First-principles data

According to PET-OMat-S+D3(BJ) (machine-learned potential), a Hf_{Mg} center in ringwoodite (magnesium orthosilicate) (1 in every 8 substituted) has a substitution energy of 2.83 eV.

According to DFT-PBEsol, Cs substituting for Ba in BaRhIrSn2 (I-4m2) (1 in 5) has a substitution energy of 2.02 eV.